Task: estimate the PBEsol ΔSCF on HSE06 geometries result for a Si atom (bonded to 1 H at 1.48 Å, 2 O at 1.61 to 1.64 Å and 1 Si at 2.36 Å; bonded to the added H; 0.6 Å into the Si from the interface) at a regular Si-Si bond with added 2 H (charge 0; 1.3 Å into the Si from the interface) in a stack of SiO2-covered Si(001) (model #2) (remark: atoms' shifts narrowly missed their lab check; one small model of the interface; atoms move off their sites; the named bond stays whole, and another breaks; the frozen core made Si's shifts 12% too large in test molecules).
Answer: Si 2p binding energy shift with respect to the average in the interior of defect-free silicon 1.62 eV, initial-state contribution to the Si 2p core-level shift relative to the mean line position inside the defect-free Si 0.56 eV and final-state relaxation part of the Si 2p chemical shift vs. the average line inside defect-free silicon 1.06 eV

Task: estimate the scalar-relativistic r2SCAN result for an isolated pair of neutral Si and Ar atoms (lowest electronic state found).
Answer: highest occupied molecular orbital energy at a separation of 1 Å -3.11 eV, highest occupied molecular orbital energy at a separation of 1.1 Å -3.16 eV, highest occupied molecular orbital energy at a separation of 1.2 Å -3.28 eV, highest occupied molecular orbital energy at a separation of 1.3 Å -3.42 eV, highest occupied molecular orbital energy at a separation of 1.4 Å -3.57 eV and highest occupied molecular orbital energy at a separation of 1.5 Å -3.71 eV

Q: What does HSE06 give for Co on Si's site in 4H-SiC (space group P63mc) (on the hexagonal site of Si, net spin 1 μB at charge 0 and 2 μB at charge -1, in a metastable form at charge -1) (remark: such energies were too low in their lab check)?
A: The photon energy of vertical emission on electron capture at charge 0, if radiative is 1.50 eV, the vertical optical transition energy for electron ionization at q = -1 is 2.18 eV, the vertical transition energy for radiative hole capture, initial charge state -1 is 0.96 eV and the vertical optical ionization energy, hole to the valence band, initial charge state 0 is 1.64 eV.

Task: estimate the ωB97M-V without VV10//ωB97X-D3(BJ) result for gaseous MoCl2(OH) (name: dichloro(hydroxo)molybdenum).
Answer: dipole moment 2.25 D